HSE06 predicts that AlB$_3$N$_4$ (Pm) (-1.5% strain along [001], no Poisson relaxation) has a computed smallest direct gap of 5.007 eV.

PBEsol predicts that LaPbO$_2$Cl (I4mm) has an electron effective mass m* of 0.49 mₑ.

r2SCAN predicts that CdHg3Se2Te2 (Cmm2) has a formation enthalpy of -0.32 eV per atom.

LDA+SOC predicts that Sc$_2$InAlN$_4$ (P3m1) (lattice fixed to that of Sc$_2$GaAlN$_4$) has a computed band-gap energy of 2.13 eV.

r2SCAN predicts that In$_2$Se$_5$ (I4/m) has a directional harmonic mean hole mass ⟨1/m$_h$*⟩⁻¹ of 0.699 mₑ, a G$_H$ of 17.19 GPa, a modulus of elasticity (Hill average) of 41.12 GPa, an elastic modulus C$_{11}$ of 48.14 GPa and an elastic modulus C$_{12}$ of -2.92 GPa.

LDA gives Ga$_4$SiGeTe$_2$ (I$\bar{4}$) an average volume per atom of 25.3 Å³/atom.

PBEsol gives Yb$_6$NbO$_{12}$ (R$\bar{3}$) a bulk modulus K of 158 GPa.

HSE06+D3(BJ) gives PdNiTe$_4$ (P2/m) (+4.5% [001]/[010] shear strain) (remark: without LO-TO splitting) a highest Γ-point phonon frequency of 238 1/cm.